Simulation summary

Task: estimate the r2SCAN+U result for the (10-14) surface of CdMnO3 in R-3c.
Answer: surface energy σ 1.12 J m⁻²

Q: What does r2SCAN meta-GGA give for Y8Si in P4/mmm?
A: The maximum local moment m_max is 0.62 Bohr magnetons, the volume magnetization μ0M is 0.00 T, the abs((N_↑ − N_↓)/(N_↑ + N_↓)) at EF is 0.00 % and the min(E_non-FM) − EFM is -32 meV per magnetic atom.

Task: estimate the r2SCAN meta-GGA result for Cr2ZrO4 in I41/a.
Answer: average volume per atom 10.6 Å³ per atom

Q: What does r2SCAN meta-GGA give for Zr9C in C2/m?
A: The formation energy is -0.20 eV/atom.

Task: estimate the r2SCAN meta-GGA result for LaF in P2_1/c.
Answer: average volume per atom 22.6 Å³ per atom

Task: estimate the HSE06+D3 result for ice XI (H2O).
Answer: calculated electronic band gap 7.41 eV
As measured, H2O (ice, P63/mmc) has an optical gap of 7.4 eV (ultraviolet absorption edge).

Task: estimate the r2SCAN+rVV10 result for Sb2SiSe7 in P1.
Answer: formation energy -0.21 eV/atom

Task: estimate the r2SCAN+U result for InMnCuO3 in R3m.
Answer: rigidity modulus 32 GPa and tensile modulus 89 GPa

Q: What does r2SCAN meta-GGA give for Cu4ZrO4 in P-1?
A: The crystal density is 6.84 g/cm³, the energy relative to competing phases is 68 meV/atom, the cohesion energy is 5.15 eV/atom and the electronic density of states at the Fermi level N(EF) is 0.12 per eV per atom.

Task: estimate the r2SCAN meta-GGA result for Nb3InO6 in Immm.
Answer: average volume per atom 12.6 Å³ per atom

Task: estimate the r2SCAN meta-GGA result for Al4PdCo2 in I4/mmm.
Answer: rigidity modulus 81 GPa and tensile modulus 205 GPa

Q: What does r2SCAN meta-GGA give for TiHf3N5 in Cm?
A: The crystal density is 9.84 g/cm³, the energy relative to competing phases is 19 meV/atom, the cohesion energy is 7.17 eV/atom and the electronic density of states at the Fermi level N(EF) is 0.13 per eV per atom.

Task: estimate the r2SCAN meta-GGA result for AlPd6FeB in P4.
Answer: total magnetic moment per atom 0.00 Bohr magnetons per atom

Q: What does r2SCAN meta-GGA give for Hg2Cr2C in P-3m1?
A: The bulk modulus K is 104 GPa.

Q: What does HSE06 hybrid DFT give for TlSr4Hf12TaO32 in P-1?
A: The formation energy is -3.36 eV/atom.

Task: estimate the r2SCAN+U result for LuCuO3 in P6122.
Answer: crystal density 8.02 g/cm³

Q: What does r2SCAN+U+rVV10 give for MnCdGeO4 in P4_122?
A: The total magnetic moment per atom is 0.00 Bohr magnetons per atom.

Task: estimate the HSE06 hybrid DFT result for ZnGe2(NH3)2(CH3)2S4 in I212121.
Answer: formation energy -0.37 eV/atom

Q: What does r2SCAN meta-GGA give for Fe4DySi2 in Pnnm?
A: The bulk modulus K is 138 GPa.

Q: What does G0W0 with the Bethe-Salpeter equation (from r2SCAN) give for Li2GeS3 in Cmc21 (remark: estimated for the indirect exciton, with the direct one at 3.80 eV)?
A: The calculated G0W0+BSE optical gap is 3.54 eV.

Task: estimate the r2SCAN meta-GGA result for YIn2N3 in R3m.
Answer: total magnetic moment per atom 0.00 Bohr magnetons per atom

Q: What does r2SCAN meta-GGA give for Bi3Mg5Ca in P-3m1?
A: The crystal density is 5.11 g/cm³, the energy relative to competing phases is 29 meV/atom, the cohesion energy is 2.40 eV/atom and the electronic density of states at the Fermi level N(EF) is 0.10 per eV per atom.

Task: estimate the r2SCAN meta-GGA result for Ir3Co8FeB4 in Pm.
Answer: bulk modulus K 258 GPa

Q: What does r2SCAN meta-GGA give for Ga2Mo4Ti in R-3m?
A: The average volume per atom is 16.8 Å³ per atom.